First-principles data

At the DD-r2SCANH with spin-orbit coupling level, Na2AuAs in No. 63 shows a calculated energy gap of 0.6 eV.
At the r²SCAN level, IrPt2 in No. 164 (non-spin-polarized) shows a calculated energy gap of 0.0 eV.